Relaxed structures from a DFT study of these cases:
- an As vacancy with added F near the interface of Al2O3 on In-terminated InAs(001)
- an As vacancy near the interface of Al2O3 on In-terminated InAs(001)

They can include metastable forms and reference structures, such as a clean host or a free molecule. Learned potentials proposed many of the starting structures, and made any amorphous part.

A periodic cell (Al62As40FH2In48O104, charge +1), relaxed in r2SCAN:
257
Lattice="12.2171 0 0 0 12.2171 0 -0.1269 -0.2775 28.9809" pbc="T T T"
In 3.282 5.412 0.006
O 10.105 10.016 0.033
In 2.67 0.152 0.304
In 11.928 9.028 0.431
In 8.931 6.08 0.486
In 6.289 8.693 0.468
In 6.17 2.942 0.565
In 9.161 11.847 0.598
As 1.38 4.157 1.431
As 4.432 7.28 1.63
As 4.367 1.486 1.809
As 1.439 10.554 1.763
As 10.717 1.301 1.881
As 10.652 7.335 1.978
As 7.376 10.554 1.963
As 7.561 4.525 2.092
In 0.066 5.754 3.211
In 2.977 8.926 3.17
In 9.171 2.882 3.345
In 2.861 2.999 3.319
In 9.059 8.943 3.279
In 5.794 12.096 3.331
In 5.916 6 3.448
In 0.01 12.055 3.418
As 7.444 1.377 4.737
As 1.49 7.402 4.771
As 4.42 10.446 4.845
As 10.641 10.441 4.815
As 1.487 1.4 4.931
As 4.425 4.424 4.929
As 10.707 4.38 4.885
As 7.527 7.514 4.901
In 8.703 11.695 6.006
In 9.101 5.937 6.327
In 12.148 8.886 6.346
In 6.013 2.877 6.396
In 0.119 3.052 6.442
In 3.015 6.041 6.442
In 6.006 9.012 6.426
In 2.988 12.032 6.395
F 9.801 1.104 6.985
As 4.505 1.347 7.93
As 7.576 4.423 7.885
As 10.606 7.42 7.917
As 1.441 10.479 7.861
As 1.545 4.539 8.029
As 4.562 7.497 7.989
As 7.515 10.525 7.998
As 10.95 1.753 8.307
In 9.098 8.957 9.446
In 3.044 9.083 9.437
In 6.038 -0.085 9.523
In 3.018 2.899 9.476
In 6.08 5.926 9.492
In 12.104 5.944 9.527
In -0.007 11.933 9.499
In 9.03 3.083 9.623
As 1.52 7.5 10.868
As 1.421 1.394 10.98
As 4.557 4.371 11.012
As 7.584 7.471 11.028
As 10.598 10.511 10.973
As 4.492 10.623 11.036
As 7.562 1.456 11.059
As 10.608 4.471 11.178
In 2.982 5.957 12.408
In 0.045 9.012 12.388
In 9.118 -0.116 12.496
In 6.019 9.018 12.512
In 2.975 -0.027 12.584
In 12.113 2.815 12.622
In 6.025 2.916 12.683
In 9.101 6.048 12.697
As 4.393 7.511 13.93
As 7.487 10.675 13.939
As 1.461 4.443 13.982
As 10.849 7.546 13.952
As 1.413 10.597 13.992
As 10.655 1.229 14.208
As 4.463 1.405 14.242
As 7.468 4.546 14.224
In 9.196 9.184 15.19
In 8.781 2.606 15.396
In 0.017 5.95 15.543
In 2.929 9.148 15.543
In 3.193 3.306 15.556
H 8.23 7.723 15.628
In 5.733 6.013 15.669
In 5.89 11.887 15.74
In 12.006 11.688 15.759
O 7.203 1.339 16.017
O 4.742 10.098 16.123
O 10.997 9.92 16.283
O 4.012 5.028 16.536
O 10.875 5.118 16.739
O 6.39 7.557 16.941
O 1.39 6.719 16.999
O 3.779 7.716 17.135
O 1.193 0.077 17.237
Al 5.168 8.778 17.226
O 8.297 9.816 17.273
O 2.382 2.62 17.352
O 8.932 2.679 17.438
O 1.739 9.633 17.487
Al 3.035 6.119 17.615
O 9.742 7.734 17.598
Al 7.953 8.074 17.608
Al 9.79 5.953 17.739
Al 7.255 1.369 17.789
O 11.453 1.769 17.79
O 8.141 5.344 17.809
Al 0.924 1.685 17.942
Al 10.739 9.201 17.868
O 6.005 0.088 17.951
Al 1.325 8.08 18.14
Al 1.853 11.147 18.404
O 8.655 0.469 18.455
Al 8.665 10.962 18.541
Al 8.205 3.794 18.583
O 5.711 9.638 18.617
Al 9.979 1.76 18.721
O 6.714 2.802 18.743
O 10.425 10.671 18.814
O 11.998 8.465 18.928
O 3.423 11.479 18.935
Al 2.93 3.138 18.977
O 2.604 4.876 18.967
Al 5.099 11.247 19.011
O 2.438 7.355 19.301
O 7.568 7.71 19.333
O 5.508 5.139 19.443
O 10.012 5.889 19.482
O 1.587 2.128 19.603
O 9.195 3.052 19.872
Al 6.369 6.516 19.914
O 0.778 11.532 19.891
O 8.034 10.227 19.964
O 4.223 2.646 20.099
Al 5.786 3.551 20.062
Al 6.566 9.172 20.212
Al 11.185 11.522 20.167
O 10.609 0.949 20.317
O 0.229 6.191 20.342
Al 1.937 5.697 20.436
O 5.264 7.837 20.36
O 11.542 3.403 20.474
Al 11.127 5.05 20.537
Al 11.636 7.832 20.58
Al 3.555 7.923 20.551
Al 9.06 6.628 20.839
O 5.543 10.795 20.779
Al 0.823 2.801 21.044
O 9.893 8.172 20.962
O 2.97 9.429 21.242
O 7.46 6.085 21.258
Al 1.532 -0.054 21.426
Al 10.086 2.41 21.372
Al 8.926 9.746 21.441
O 3.088 6.522 21.508
O 10.605 10.546 21.538
O 3.289 0.093 21.632
O 6.687 3.595 21.589
O 1.713 4.231 21.578
O 5.919 1.096 21.667
Al 4.219 1.653 21.653
O 10.114 5.54 21.877
O 7.352 8.819 21.945
Al 4.082 10.66 21.938
O 0.302 8.286 21.977
O 0.826 1.408 22.112
O 8.272 11.183 22.35
Al 6.593 11.749 22.252
O 8.765 1.692 22.357
Al 1.661 9.345 22.525
O 0.843 10.942 22.48
Al 7.068 2.186 22.615
Al 7.085 5.159 22.728
O 3.823 2.711 22.947
O 10.986 2.989 22.928
O 5.277 5.182 23.004
Al 4.03 6.423 22.97
Al 11.418 10.775 23.112
O 4.823 7.936 23.168
O 5.36 10.945 23.185
Al 8.978 0.215 23.449
Al 1.499 4.584 23.358
O 0.13 5.623 23.411
Al 6.537 8.168 23.393
O 10.851 0.23 23.516
O 8.466 4.352 23.521
Al 10.44 4.973 23.589
O 3.015 10.403 23.606
Al 12.07 1.709 23.653
O 7.154 0.592 23.798
Al 0.015 7.437 23.796
Al 4.788 3.745 23.922
O 1.791 8.233 23.857
O 2.84 5.578 24.043
O 7.23 6.632 23.982
O 6.341 2.865 24.196
O 11.493 9.375 24.185
O 1.073 3.148 24.281
O 10.47 6.739 24.302
Al 4.26 11.328 24.457
O 8.939 11.347 24.946
O 6.58 9.09 24.976
O 4.495 0.704 25.07
Al 8.343 3.635 25.123
Al 2.69 9.177 25.072
O 0.649 0.901 25.233
Al 6.49 1.292 25.341
O 10.078 4.143 25.339
Al 7.497 10.478 25.539
O 4.505 4.528 25.558
Al 3.399 5.949 25.722
O 0.359 7.511 25.695
Al 7.34 6.418 25.772
O 3.583 7.747 25.782
O 4.22 10.161 25.785
O 8.178 2.018 25.906
Al 1.32 2.465 25.88
Al 12.003 9.272 25.904
Al 10.477 6.913 26.034
O 1.452 10.144 26.015
O 7.265 4.637 26.157
Al 5.218 8.438 26.176
O 6.459 11.745 26.232
O 11.402 10.917 26.413
Al 0.695 11.778 26.401
O 8.77 7.13 26.494
Al 9.723 11.185 26.534
Al 4.105 1.403 26.646
O 5.872 6.88 26.575
O 5.655 2.254 26.74
O 2.767 2.396 26.761
Al 5.678 4.059 26.773
Al 10.902 4.035 26.871
O 8.447 9.977 26.933
O 0.176 3.12 27.021
O 10.761 8.445 26.982
O 2.29 5.632 27.057
O 11.401 5.715 27.089
Al 5.12 10.983 27.119
Al 0.765 6.59 27.174
Al 8.741 1.784 27.601
O 4.047 -0.027 27.747
O 9.557 0.227 27.692
O 5.516 9.402 27.724
Al 9.102 8.574 27.77
O 0.953 0.35 27.988
O 10.057 2.91 27.955
H 9.029 5.004 27.986
O 5.037 4.261 28.41
O 0.994 7.578 28.546
In 11.933 2.024 28.797
O 7.575 1.515 28.853
O 8.023 7.714 28.937

A periodic cell (Al62As40FH2In48O104, charge +1), relaxed in r2SCAN:
257
Lattice="12.2171 0 0 0 12.2171 0 -0.1269 -0.2775 28.9809" pbc="T T T"
O 10.111 10.04 0.026
In 2.7 0.177 0.31
In 11.926 9.03 0.404
In 8.956 6.125 0.501
In 6.289 8.702 0.458
In 6.164 2.951 0.556
In 9.183 11.876 0.596
As 1.385 4.167 1.426
As 4.44 7.288 1.623
As 1.447 10.562 1.716
As 4.412 1.484 1.848
As 10.732 1.321 1.889
As 7.38 10.582 1.937
As 10.656 7.391 2.011
As 7.562 4.554 2.062
In 2.958 8.93 3.128
In 0.086 5.787 3.198
In 9.175 2.934 3.33
In 2.875 3.014 3.309
In 9.087 9.062 3.282
In 5.922 6.003 3.438
In 0.046 12.046 3.398
In 5.922 12.147 3.39
As 7.557 1.421 4.821
As 10.722 4.417 4.85
As 1.505 7.42 4.774
As 4.38 10.526 4.799
As 10.655 10.515 4.84
As 1.499 1.411 4.898
As 4.424 4.444 4.928
As 7.605 7.525 4.88
In 5.711 8.735 6.122
In 12.155 8.923 6.33
In 9.153 12.126 6.273
In 6.021 2.905 6.388
In 12.17 2.897 6.419
In 9.119 5.902 6.359
In 2.934 12.051 6.428
In 2.937 5.975 6.464
As 4.484 1.367 7.91
As 10.624 1.406 7.906
As 7.57 4.417 7.899
As 10.64 7.4 7.899
As 1.399 10.504 7.888
As 1.436 4.421 7.973
As 4.517 7.471 8.029
As 7.821 10.806 8.228
F 8.828 11.875 9.316
In 2.974 9.092 9.45
In 12.082 12.026 9.432
In 2.959 2.878 9.466
In 9.057 2.88 9.465
In 6.083 5.885 9.513
In 12.081 5.866 9.513
In 9.166 8.846 9.529
In 5.891 -0.052 9.613
As 1.502 7.436 10.847
As 1.399 1.348 10.966
As 4.52 4.345 10.997
As 10.656 10.474 11.01
As 7.513 1.475 11.09
As 10.552 4.352 11.083
As 7.569 7.42 11.055
As 4.436 10.566 11.082
In 2.969 5.928 12.41
In 0.07 8.956 12.4
In 6.022 8.991 12.54
In 9.096 12.069 12.466
In 2.926 -0.047 12.596
In 12.099 2.789 12.585
In 5.992 2.92 12.7
In 9.106 5.946 12.655
As 4.38 7.483 13.933
As 10.835 7.475 13.92
As 1.44 4.414 13.972
As 1.404 10.555 14.01
As 7.49 10.652 13.95
As 10.643 1.201 14.185
As 4.435 1.381 14.241
As 7.458 4.525 14.235
In 9.208 9.138 15.168
In 8.777 2.573 15.382
In 3.176 3.29 15.549
In 0.012 5.924 15.543
H 8.228 7.698 15.626
In 2.928 9.125 15.554
In 5.729 5.997 15.674
In 5.876 11.876 15.733
In 11.991 11.672 15.752
O 7.193 1.321 16.009
O 4.739 10.08 16.124
O 10.993 9.891 16.267
O 4.002 5.011 16.53
O 10.895 5.091 16.765
O 6.393 7.545 16.941
O 1.389 6.716 16.99
O 3.785 7.7 17.145
O 1.182 0.066 17.232
Al 5.172 8.765 17.228
O 8.317 9.794 17.278
O 2.371 2.612 17.35
O 8.919 2.663 17.427
O 1.739 9.621 17.49
Al 3.029 6.107 17.606
O 9.745 7.711 17.587
Al 7.958 8.055 17.605
Al 9.795 5.935 17.74
Al 7.248 1.36 17.781
O 11.444 1.759 17.786
O 8.142 5.335 17.799
O 5.996 0.081 17.945
Al 0.915 1.675 17.938
Al 10.72 9.192 17.859
Al 1.31 8.07 18.139
Al 1.848 11.139 18.398
O 8.646 0.46 18.453
Al 8.664 10.954 18.537
Al 8.199 3.784 18.571
O 5.713 9.633 18.615
Al 9.97 1.752 18.715
O 6.706 2.795 18.737
O 10.426 10.671 18.804
O 11.983 8.461 18.923
O 3.418 11.471 18.932
Al 2.921 3.135 18.972
O 2.598 4.874 18.963
Al 5.095 11.241 19.006
O 2.422 7.354 19.305
O 7.571 7.702 19.334
O 5.508 5.137 19.437
O 10.004 5.886 19.484
O 1.579 2.124 19.601
O 9.191 3.047 19.861
Al 6.365 6.513 19.915
O 0.775 11.531 19.887
O 8.033 10.225 19.963
O 4.217 2.647 20.096
Al 5.783 3.549 20.056
Al 6.566 9.17 20.209
Al 11.183 11.521 20.159
O 10.605 0.947 20.312
O 0.223 6.193 20.342
Al 1.933 5.702 20.43
O 5.26 7.836 20.358
O 11.536 3.405 20.473
Al 11.122 5.052 20.538
Al 3.55 7.924 20.543
Al 11.631 7.834 20.579
Al 9.054 6.632 20.834
O 5.541 10.795 20.775
Al 0.819 2.804 21.04
O 9.889 8.174 20.962
O 2.969 9.429 21.24
O 7.454 6.089 21.261
Al 1.53 -0.051 21.419
Al 10.086 2.412 21.363
Al 8.925 9.748 21.44
O 3.087 6.523 21.503
O 10.604 10.547 21.534
O 3.287 0.095 21.629
Al 4.216 1.656 21.65
O 6.685 3.598 21.584
O 1.709 4.234 21.574
O 5.916 1.1 21.663
O 10.111 5.546 21.877
O 7.35 8.822 21.944
Al 4.081 10.662 21.934
O 0.298 8.289 21.977
O 0.826 1.411 22.109
Al 6.591 11.752 22.245
O 8.763 1.697 22.349
O 8.271 11.186 22.346
Al 1.659 9.347 22.521
O 0.843 10.945 22.475
Al 7.066 2.19 22.609
Al 7.083 5.162 22.727
O 3.822 2.715 22.944
O 10.985 2.992 22.925
O 5.276 5.187 22.999
Al 4.031 6.427 22.963
Al 11.419 10.78 23.107
O 4.822 7.939 23.171
O 5.359 10.952 23.181
Al 8.979 0.222 23.44
Al 1.498 4.588 23.353
O 0.129 5.627 23.411
Al 6.537 8.172 23.392
O 10.853 0.235 23.51
O 8.465 4.357 23.52
Al 12.07 1.714 23.649
Al 10.441 4.98 23.587
O 3.015 10.407 23.604
O 7.154 0.599 23.792
Al 0.015 7.442 23.793
Al 4.787 3.751 23.916
O 1.79 8.238 23.855
O 2.84 5.582 24.037
O 7.229 6.637 23.985
O 6.34 2.872 24.192
O 11.492 9.385 24.186
O 1.073 3.153 24.278
O 10.472 6.749 24.302
Al 4.259 11.337 24.451
O 8.944 11.361 24.94
O 6.583 9.1 24.973
O 4.496 0.712 25.067
Al 8.346 3.646 25.122
Al 2.692 9.184 25.067
O 0.653 0.905 25.233
Al 6.493 1.302 25.334
O 10.081 4.153 25.336
Al 7.502 10.491 25.53
O 4.512 4.541 25.552
Al 3.401 5.957 25.713
O 0.36 7.521 25.695
Al 7.346 6.43 25.775
O 3.588 7.754 25.779
O 4.223 10.172 25.783
O 8.18 2.029 25.901
Al 1.322 2.47 25.877
Al 12.007 9.282 25.901
Al 10.483 6.922 26.034
O 1.456 10.149 26.015
O 7.273 4.649 26.161
Al 5.222 8.45 26.174
O 6.465 11.757 26.227
O 11.407 10.926 26.418
Al 0.704 11.785 26.405
O 8.777 7.146 26.494
Al 9.728 11.203 26.526
Al 4.109 1.418 26.639
O 5.883 6.897 26.584
O 5.66 2.266 26.735
O 2.772 2.41 26.756
Al 5.682 4.071 26.768
Al 10.907 4.043 26.866
O 8.455 9.992 26.923
O 0.177 3.121 27.019
O 2.293 5.636 27.048
O 10.772 8.452 26.993
O 11.408 5.721 27.083
Al 5.125 10.998 27.112
Al 0.77 6.594 27.169
Al 8.742 1.801 27.596
O 4.061 -0.007 27.747
O 9.563 0.247 27.683
O 5.518 9.418 27.721
Al 9.107 8.595 27.765
O 0.972 0.359 27.99
O 10.055 2.927 27.951
H 9.065 5.037 28.009
O 5.034 4.27 28.402
O 1 7.564 28.553
In 11.929 2.024 28.79
O 7.581 1.536 28.854
O 8.03 7.744 28.938
In 3.151 5.137 28.977

A periodic cell (Al62As40FH2In48O104, charge -1), relaxed in r2SCAN:
257
Lattice="12.2171 0 0 0 12.2171 0 -0.1269 -0.2775 28.9809" pbc="T T T"
In 3.29 5.442 0.015
In 2.693 0.172 0.32
In 8.952 6.127 0.529
In 6.309 8.739 0.498
In 11.94 9.027 0.476
In 6.161 2.966 0.59
In 9.226 11.842 0.625
As 1.386 4.183 1.425
As 4.442 7.311 1.627
As 1.459 10.565 1.752
As 10.743 1.327 1.896
As 4.404 1.481 1.851
As 10.64 7.397 2.048
As 7.407 10.594 1.974
As 7.556 4.561 2.079
In 0.076 5.788 3.232
In 2.99 8.951 3.193
In 2.855 3.005 3.324
In 9.163 2.933 3.353
In 9.055 9.025 3.385
In 0.037 12.043 3.433
In 5.899 12.141 3.426
In 5.909 6.014 3.459
As 7.556 1.42 4.836
As 1.495 7.427 4.784
As 4.427 10.485 4.834
As 1.489 1.409 4.927
As 4.411 4.434 4.923
As 10.711 4.414 4.874
As 7.521 7.512 4.9
As 10.639 10.529 4.874
In 9.084 12.082 6.347
In 5.995 2.887 6.409
In 9.121 5.973 6.354
In 12.127 8.914 6.362
In 6.01 9.038 6.393
In 3.011 12.07 6.419
In 12.14 2.881 6.457
In 2.956 5.995 6.464
As 1.434 10.513 7.848
As 7.544 10.577 7.843
As 10.573 1.37 7.938
As 7.561 4.447 7.864
As 4.567 1.307 7.974
As 1.432 4.429 7.965
As 4.539 7.499 7.957
As 10.554 7.498 7.954
In 2.995 2.866 9.422
In 9.057 2.947 9.442
In 2.994 9.067 9.411
In 12.146 12.039 9.398
In 6.049 5.913 9.473
In 12.053 5.92 9.46
In 8.962 9.105 9.527
In 6.151 11.983 9.606
As 1.494 7.444 10.824
As 1.402 1.389 10.947
As 10.685 10.524 10.939
F 7.563 10.551 10.914
As 7.542 1.519 11.03
As 4.509 4.361 10.979
As 7.576 7.397 11.009
As 4.403 10.601 11.02
As 10.579 4.372 11.061
In 0.058 8.988 12.342
In 2.963 5.95 12.398
In 6.108 9.108 12.401
In 8.98 11.974 12.351
In 2.922 -0.039 12.54
In 12.067 2.772 12.583
In 6.009 2.938 12.646
In 9.098 5.943 12.604
As 4.415 7.544 13.851
As 10.831 7.487 13.874
As 1.428 4.413 13.952
As 1.403 10.567 13.977
As 7.489 10.649 14.028
As 10.59 1.148 14.125
As 4.448 1.38 14.195
As 7.466 4.527 14.22
In 9.23 9.131 15.16
In 8.776 2.552 15.356
In 3.18 3.279 15.505
In 0.004 5.939 15.511
In 2.945 9.12 15.486
In 5.702 6.036 15.589
H 8.268 7.683 15.681
In 11.987 11.682 15.702
In 5.863 11.885 15.727
O 7.17 1.344 16.015
O 4.711 10.093 16.146
O 11.008 9.893 16.265
O 4.003 5.004 16.486
O 10.91 5.111 16.766
O 6.377 7.543 16.925
O 1.385 6.704 16.985
O 3.771 7.69 17.145
O 1.173 0.07 17.216
Al 5.155 8.761 17.22
O 2.39 2.61 17.332
O 8.315 9.789 17.28
O 8.929 2.661 17.415
O 1.752 9.625 17.475
Al 3.03 6.087 17.554
O 9.759 7.718 17.608
Al 7.961 8.045 17.566
Al 9.813 5.946 17.747
Al 7.251 1.359 17.777
O 11.462 1.795 17.804
O 8.161 5.345 17.828
Al 0.93 1.681 17.919
Al 10.737 9.194 17.852
O 6 0.082 17.956
Al 1.336 8.073 18.119
O 8.655 0.458 18.443
Al 1.85 11.142 18.372
Al 8.666 10.949 18.528
Al 8.214 3.78 18.56
O 5.693 9.625 18.615
Al 9.977 1.754 18.703
O 6.722 2.794 18.739
O 10.429 10.666 18.803
Al 2.94 3.137 18.95
O 2.614 4.877 18.943
O 12.004 8.462 18.912
O 3.411 11.487 18.933
Al 5.088 11.238 18.998
O 2.411 7.363 19.322
O 7.567 7.711 19.309
O 5.512 5.132 19.438
O 10.033 5.893 19.492
O 1.599 2.128 19.588
O 9.205 3.049 19.857
Al 6.38 6.51 19.889
O 0.778 11.534 19.874
O 8.033 10.232 19.962
O 4.229 2.645 20.084
Al 5.795 3.547 20.05
Al 11.188 11.52 20.148
Al 6.572 9.163 20.19
O 10.607 0.943 20.307
O 0.236 6.184 20.346
Al 1.951 5.712 20.41
O 5.272 7.825 20.359
O 11.549 3.398 20.492
Al 11.137 5.046 20.544
Al 3.561 7.921 20.537
Al 11.643 7.828 20.558
Al 9.071 6.622 20.837
O 5.544 10.795 20.77
Al 0.845 2.805 21.027
O 9.898 8.168 20.96
O 7.467 6.08 21.242
O 2.983 9.429 21.234
Al 1.536 -0.049 21.401
Al 10.094 2.404 21.36
Al 8.93 9.742 21.43
O 3.105 6.517 21.498
O 10.608 10.546 21.524
O 3.292 0.097 21.622
Al 4.225 1.654 21.638
O 6.695 3.59 21.579
O 1.728 4.237 21.563
O 5.924 1.095 21.66
O 10.115 5.528 21.879
O 7.358 8.814 21.934
Al 4.087 10.664 21.929
O 0.304 8.29 21.959
O 0.831 1.412 22.098
Al 6.598 11.744 22.236
O 8.77 1.684 22.342
O 8.278 11.174 22.35
Al 1.664 9.346 22.502
O 0.851 10.946 22.459
Al 7.075 2.183 22.607
Al 7.091 5.153 22.712
O 3.826 2.715 22.929
O 10.978 2.988 22.937
O 5.286 5.178 22.996
Al 4.041 6.421 22.96
Al 11.427 10.777 23.093
O 4.831 7.932 23.17
O 5.366 10.945 23.176
Al 1.516 4.589 23.344
Al 8.984 0.212 23.444
O 0.142 5.622 23.402
Al 6.545 8.166 23.383
O 10.858 0.229 23.499
O 8.463 4.34 23.517
Al 12.076 1.711 23.643
Al 10.452 4.963 23.585
O 3.02 10.408 23.596
O 7.161 0.59 23.788
Al 0.027 7.44 23.787
O 1.802 8.236 23.83
Al 4.792 3.742 23.913
O 2.854 5.583 24.037
O 7.241 6.628 23.963
O 6.339 2.857 24.182
O 11.502 9.382 24.167
O 1.083 3.151 24.265
O 10.481 6.739 24.285
Al 4.267 11.326 24.448
O 8.949 11.353 24.947
O 6.586 9.091 24.963
O 4.491 0.704 25.052
Al 8.349 3.635 25.123
Al 2.684 9.182 25.058
O 0.644 0.908 25.224
Al 6.495 1.293 25.33
O 10.079 4.155 25.336
O 4.509 4.52 25.546
Al 7.502 10.482 25.526
Al 3.424 5.959 25.721
O 0.385 7.53 25.675
Al 7.33 6.408 25.755
O 3.574 7.761 25.775
O 4.226 10.164 25.778
O 8.184 2.016 25.894
Al 1.32 2.472 25.871
Al 12.001 9.279 25.891
Al 10.461 6.908 26.015
O 1.453 10.157 25.995
O 7.265 4.632 26.154
Al 5.214 8.445 26.164
O 6.458 11.746 26.215
O 11.404 10.926 26.406
Al 0.698 11.788 26.402
O 5.841 6.864 26.521
O 8.756 7.119 26.475
Al 9.722 11.18 26.546
Al 4.107 1.4 26.632
O 5.654 2.25 26.714
O 2.773 2.396 26.736
Al 5.676 4.049 26.769
Al 10.905 4.045 26.871
O 10.742 8.447 26.926
O 8.439 9.974 26.92
O 0.181 3.13 27.011
O 2.303 5.649 27.049
O 11.417 5.725 27.054
Al 5.127 10.983 27.115
Al 0.775 6.606 27.153
Al 8.738 1.79 27.601
O 4.056 -0.024 27.738
O 9.538 0.226 27.695
O 5.526 9.399 27.714
Al 9.108 8.578 27.752
O 10.061 2.91 27.939
O 0.975 0.363 27.98
H 9.131 5.062 28.03
O 5.029 4.263 28.395
O 0.978 7.599 28.522
O 7.553 1.562 28.832
In 11.952 2.045 28.809
O 8.021 7.734 28.914
O 10.013 9.75 28.961
